First-principles data

Q: What does r2SCAN+D3(BJ)-ATM give for monoclinic AgCu₃Au₄Sn₄ (C2/m, No. 12)?
A: The formation energy from the elements is -0.1 eV atom⁻¹.

Q: What does DFT (PBEsol) give for the point defect C(N) (next to 2 Mg and 2 Ta) in orthorhombic MgTa₂N₄ (Cmcm, No. 63) (1 out of 24)?
A: The total spin moment m_s of the cell is 1 μ_B and the largest local spin magnetic moment μ_spin is 0.375 μ_B.

Task: estimate the hybrid DFT (HSE06) result for Si substituting for Ga (next to 1 P and 3 Sb) in Ga4Al2P3Sb3 (Pm) (1 in 8).
Answer: computed max. energy gap near E_F 0.586 eV and computed HOMO-LUMO gap 0.000 eV

Q: What does hybrid DFT (HSE06) give for the (110) orthorhombic AgCu₉ surface (Pmmm, No. 47) (8.3 Å thick)?
A: The workfunction is 4.5 eV.

Task: estimate the DFT (PBEsol) result for the neutral point defect V(In) (site 1 of 2) in tetragonal Ti₅AuIn₄ (P4/mmm, No. 123) (40-atom simulation cell).
Answer: near-Fermi-level density of states (DOS, window half-width ≈ 0.4 eV) 1.004 states/eV per atom

Task: estimate the DFT (PBEsol) result for monoclinic BeZn₂TeSe₂ (Cm, No. 8).
Answer: atomic volume 22 Å³ per atom

Q: What does DFT (PBEsol) give for the (100) orthorhombic Ba₂HgSb₂ surface (Cmc2₁, No. 36) (9.7 Å thick)?
A: The surface energy per unit area is 0.6 J m-2.

Task: estimate the DFT (LDA) result for the point defect Ir(Ru) in rhombohedral RuTlF₆ (R3̄, No. 148) (1 out of 4) (remark: doubtful).
Answer: total spin moment m_s of the cell 7.003 μ_B and largest local spin magnetic moment μ_spin 1.938 μ_B

Q: What does DFT (r2SCAN) give for tetragonal Pu₂Pt₂In (P4/mbm, No. 127) (remark: not the ground state; doubtful: it includes the strain energy of another functional's geometry)?
A: The formation energy from the elements is -1.0 eV atom⁻¹.

Task: estimate the DFT (r2SCAN) result for Ge substituting for As in BaTaRuAs2 (I-4m2) (1 in 10).
Answer: energy of substitution 0.8 eV

Q: What does r2SCAN+SOC give for the (110) tetragonal BaAu₂InSn surface (P4/nmm, No. 129) (4.9 Å thick)?
A: The computed E_g is 0.0 eV.

Q: What does PBEsol+DMFT give for orthorhombic Sc₂Mn₂Fe₃CoC₂ (Fmmm, No. 69)?
A: The largest paramagnetic-state d-shell local moment at long times is 1.325 μ_B, the largest equal-time local magnetic moment of any d shell is 2.238 μ_B and the quasiparticle mass enhancement is 2.484.

Task: estimate the PET-OMAD-S (machine-learned potential) result for Y substituting for Zr in ZrIr2In (P4/mmm) (1 in 8).
Answer: energy of substitution -0.1 eV

Q: What does r2SCAN+SOC give for Mg3Y3Pd2Au (P-62m)?
A: The formation energy from the elements is -0.7 eV atom⁻¹.

Q: What does rev-vdW-DF2 give for the (110) cubic TiMnCoGe surface (F4̄3m, No. 216) (8.1 Å thick)?
A: The total magnetic moment per atom is 0.3 μB/atom.

Q: What does DFT (r2SCAN) give for the (110) monoclinic Ti₂RhS₄ surface (C2/m, No. 12) (9.7 Å thick)?
A: The surface energy per unit area is 0.8 J m-2.